Calculated properties

* AgAuGa$_2$Te$_4$ [#82], valence-band holes: r2SCAN + spin-orbit coupling (remark: The undoped crystal's own electrons and holes change the coefficient by 10 μV/K or more up to 10¹⁸ per cm³ at 300 K, up to 10¹⁹ at 600 K and up to 10¹⁹ at 900 K, and the second set's often at heavier doping and lower temperature too. Those values, of which some even have their sign reversed, hang on the gap, and on giving electrons and holes the same relaxation time. r2SCAN usually makes a gap too narrow. HSE06 gives these bands a gap of 0.58 eV) highest power factor over relaxation time (300 K) 4.4 ×10¹⁰ W/(m K² s), highest power factor over relaxation time (600 K) 16 ×10¹⁰ W/(m K² s), highest power factor over relaxation time (900 K) 32 ×10¹⁰ W/(m K² s)
* Cu$_4$Na$_2$S$_3$ [#12], n-type conduction: HSE06 + spin-orbit coupling highest power factor over relaxation time (300 K) 2.7 ×10¹⁰ W/(m K² s), highest power factor over relaxation time (600 K) 8.4 ×10¹⁰ W/(m K² s), highest power factor over relaxation time (900 K) 15 ×10¹⁰ W/(m K² s)
* Bi$_3$ScSe$_6$ [#11], valence-band holes: HSE06 + spin-orbit coupling highest power factor over relaxation time (300 K) 3.8 ×10¹⁰ W/(m K² s), highest power factor over relaxation time (600 K) 7.4 ×10¹⁰ W/(m K² s), highest power factor over relaxation time (900 K) 12 ×10¹⁰ W/(m K² s)
* Hg5Se4S [R3m], electrons: HSE06 + spin-orbit coupling highest power factor over relaxation time (300 K) 0.78 ×10¹⁰ W/(m K² s), highest power factor over relaxation time (600 K) 2.0 ×10¹⁰ W/(m K² s), highest power factor over relaxation time (900 K) 3.9 ×10¹⁰ W/(m K² s)